DFT results

Formula & Space group & Case & Theory & Remark & Result \\
\hline
Rb$_{2}$Li$_{2}$ZrS$_{4}$ & C222 & - & PBEsol & - & lowest optical phonon frequency at Γ (imaginary shown as negative) 24.34 1/cm \\
La2SbSe & Imma & - & r2SCAN & - & calculated energy gap 0.00 eV \\
SnTi$_{3}$C$_{2}$Se$_{2}$ & P3m1 & - & PET-OMat-S (machine-learned potential) & without LO-TO splitting & ω$_{max}$(Γ) 532 1/cm \\
Nb$_{3}$Ru & Pm$\bar{3}$n & uniaxial strain ε = +1% along [111] & PET-OMAD-S (machine-learned potential) & - & average volume per atom 16.7 Å3/atom \\
Hf$_{3}$S$_{5}$Te & P31m & - & vdW-DF-cx & - & average electron effective mass 0.51 m_e \\
InGa6P7 & I-4m2 & +2% biaxial strain in the (110) plane & HSE06 & - & strain along the (110) plane normal -1.782 % \\
HgZn$_{4}$S$_{3}$Se$_{2}$ & Imm2 & +1.2% biaxial strain parallel to (100) & HSE06 & - & calculated E$_{g}$ (direct) 1.901 eV; strain energy per atom 2.303 meV per atom; ⟨σ$_{∥}$⟩ (tension positive) 1.445 GPa \\
AmCl$_{3}$ & P6$_{3}$/m & - & r2SCAN & - & maximum local spin moment 5.874 μB \\
Nb15Cr & Cmmm & - & r2SCAN & - & density of states N(E) averaged over approximately E$_{F}$ ± 0.4 eV 1.301 states/eV per atom \\
orthorhombic ZnSiN$_{2}$ & - & - & CHGNet 0.3.0 (machine-learned potential) & - & average volume per atom 10.6 Å3/atom \\
Ba$_{2}$Ca$_{2}$Zn$_{2}$AsPBi$_{2}$ & Cm & - & r2SCAN & - & density ρ 5.679 g/cc; mean NN distance 2.868 Å; a-axis length 18.31 Å; b-axis lattice constant 4.490 Å; length of lattice vector c 7.181 Å; β angle of the conventional unit cell 90.21 ° \\
In5SbAs4 & I4/mmm & - & r2SCAN-L & - & average volume per atom 24.3 Å3/atom \\
Rb$_{3}$NiH$_{6}$ & Fm$\bar{3}$m & - & r2SCAN & without LO-TO splitting & ω$_{max}$(Γ) 1622 1/cm \\
K2Ga2S3Se & R3m & - & PET-OMAD-S (machine-learned potential) & doubtful: it includes the strain energy of another functional's geometry & E$_{form}$ -0.57 eV/atom \\
Ti$_{2}$CoAl$_{3}$ & R$\bar{3}$m & - & SevenNet-l3i5 (machine-learned potential) & without LO-TO splitting & ω$_{max}$(Γ) 595 1/cm \\
Tl$_{2}$AsBi & I$\bar{4}$2d & - & WC & - & density of states N(E) averaged over approximately E$_{F}$ ± 0.2 eV 0.174 states/eV per atom \\